Calculated properties

Within HSE, interstitial O near the a-Al₂O₃/a-InGa₃Zn₂O₈ interface (0.2 Å from interface 1 in a-InGa₃Zn₂O₈, bonded to 1 O for q = +2 and to 2 Ga + 2 Zn for q = -2) (remark: one site in one model) is found to have a M_tot (spin) for charge state +2 of 2 μB, a nearest-neighbor distance of the O atom, to O, charge state +2 of 1.195 Å, a net atomic charge on the O atom from IAO population analysis, charge state +2 of 0.09 e and a maximum Hirshfeld spin moment on a single atom (O), charge state +2 of 0.97 μB. Within HSE, germanium ad-atom on a free-standing single sheet of hexagonal BN (remark: such sites, shapes and spins missed their lab check) is found to have a spin magnetic moment per supercell, charge state +2 of 0.0 μB, a shortest Ge–N interatomic distance at charge +2 of 2.22 Å, a Bader charge of the Ge atom in charge state +2 of 1.24 e, a spin magnetic moment per supercell, charge state +1 of 1 μB, a shortest Ge–N interatomic distance at charge +1 of 2.33 Å and a Bader charge of the Ge atom in charge state +1 of 0.68 e. Within HSE, O-deficient site (V_O) with added N close to the a-Hf₀.₅Zr₀.₅O₂/a-SiO₂ interface (depth in a-Hf₀.₅Zr₀.₅O₂ = 1.2 Å, relative to interface 1) (remark: one site in one model; the defect moves or rebonds away from this site; its depth differs with its charge) is found to have a M_tot (spin) for charge state +2 of 1 μB, a shortest bond length of the N atom, to O, charge state +2 of 1.301 Å, a net atomic charge on the N atom from IAO population analysis, charge state +2 of -0.37 e and a maximum Hirshfeld spin moment on a single atom (N), charge state +2 of 0.52 μB. oxygen at an interstitial site near the junction of monoclinic-phase ZrO₂(001) and amorphous SiO₂ (2.4 Å into the monoclinic ZrO2 from interface 1, bonded to 1 O at charge +2, bonded to 1 Si + 1 Zr at charge -2) was studied in HSE (remark: one site in one model; the defect moves or rebonds away from this site), where its M_tot (spin) for charge state +1 equals 1 μB, its shortest bond length of the O atom, to Si, charge state +1 equals 1.597 Å, its net atomic charge on the O atom from IAO population analysis, charge state +1 equals -0.88 e and its maximum Hirshfeld spin moment on a single atom (O), charge state +1 equals 0.78 μB. Within HSE, interstitial H near the a-HfO₂/a-SiO₂ interface (on the a-HfO₂ side, 0.1 Å from interface 1, bonds: 1 O at charge +1, 1 Si at charge -1) (remark: one site in one model; the H stays a proton, with its electrons on the stack's own atoms) is found to have a M_tot (spin) for charge state 0 of 1 μB, a shortest bond length of the H atom, to O, charge state 0 of 0.995 Å, a net atomic charge on the H atom from IAO population analysis, charge state 0 of 0.38 e and a maximum Hirshfeld spin moment on a single atom (Hf), charge state 0 of 0.30 μB. Within HSE, near-interface Si_Ga in an a-Al₂O₃/a-InGaZnO₄ stack (distance to interface 2 = 0.3 Å, in a-InGaZnO₄, O coordination number 5) (remark: one site in one model) is found to have a M_tot (spin) for charge state +3 of 0.00 μB, a shortest bond length of the Si atom, to O, charge state +3 of 1.602 Å and a net atomic charge on the Si atom from IAO population analysis, charge state +3 of 1.77 e. the system of one P atom and a single unsupported 1H-MoS₂ sheet without defects (position: landing site) was studied in RPBE-D3(0) on r2SCAN+rVV10 geometries, where its total magnetic moment equals 1 μB. Within HSE, Ge on In's site near the interface of amorphous HfO2 on amorphous In3GaZn2O8 (0.7 Å into the amorphous In3GaZn2O8 from interface 2, at a site bonded to 6 O) (remark: one site in one model) is found to have a M_tot (spin) for charge state 0 of 1 μB, a shortest bond length of the Ge atom, to O, charge state 0 of 1.829 Å, a net atomic charge on the Ge atom from IAO population analysis, charge state 0 of 1.17 e and a maximum Hirshfeld spin moment on a single atom (Ge), charge state 0 of 0.42 μB. Mg on Ga's site with added H near the interface of Si3N4 on the polar faces of GaN (0.9 Å from the Si₃N₄/Ga-face GaN(0001) interface (interface 1), on the GaN side) was studied in HSE (remark: one site in one model; its depth differs with its charge), where its M_tot (spin) for charge state 0 equals 0.00 μB. an O vacancy complexed with NH near the a-SiO₂/β-Ga₂O₃(2̄01) heterointerface (1.0 Å into β-Ga₂O₃ from interface 1) was studied in HSE (remark: one site in one model; the passivant doesn't stay bonded at the defect), where its M_tot (spin) for charge state +1 equals 1 μB and its maximum Hirshfeld spin moment on a single atom (N), charge state +1 equals 0.80 μB. Within HSE, a Si dangling bond (backed by two Si and one Ge) with As in place of the Si near the interface of SiO2 on Si0.5Ge0.5(001) strained to Si (Si₀.₅Ge₀.₅ side of interface 2, d = 0.8 Å) (remark: one site in one model) is found to have a M_tot (spin) for charge state 0 of 0.00 μB, a shortest bond length of the As atom, to Si, charge state 0 of 2.429 Å and a net atomic charge on the As atom from IAO population analysis, charge state 0 of -0.14 e. an As dangling bond (backed by two Ga and one As) with S in place of the As near the interface of Al2O3 on As-terminated GaAs(001) (in the GaAs layer, 1.2 Å from its lower arsenic-terminated (001) boundary with Al₂O₃ (interface 2)) was studied in HSE (remark: one site in one model), where its M_tot (spin) for charge state -1 equals 1 μB, its shortest bond length of the S atom, to Ga, charge state -1 equals 2.307 Å, its net atomic charge on the S atom from IAO population analysis, charge state -1 equals -0.34 e and its maximum Hirshfeld spin moment on a single atom (As), charge state -1 equals 0.59 μB.